Computed values

compound & space group & system & functional & calculated band gap [eV] \\
\hline
trigonal NbSTe & P3m1 & ordered P3m1 structure with 20% unlike-atom pairs & rev-vdW-DF2 & 0.00 \\